DFT (PBE) predicts that Mo3CrN4 (P2/m) has an average nearest-neighbor distance at the 6-coordinate Cr site of 2.099 Å.
DFT (PBE) gives CrNbTa$_{4}$C$_{4}$ (C2/m) an average nearest-neighbor distance at the 6-coordinate Cr site of 2.188 Å.
DFT (PBEsol) predicts that CrSnO$_{5}$ (Pm) has an average nearest-neighbor distance at the 6-coordinate Cr site of 1.849 Å.
DFT (PBEsol) predicts that Cr$_{2}$Ta$_{2}$CN$_{3}$ (C2/m) has an average nearest-neighbor distance at the 6-coordinate Cr site of 2.085 Å.
DFT (PBEsol) gives V2TaCrC4 (C2/m) an average nearest-neighbor distance at the 6-coordinate Cr site of 2.092 Å.
DFT (PBEsol) gives Hf3Ti2CrN6 (Pm) an average nearest-neighbor distance at the 6-coordinate Cr site of 2.125 Å.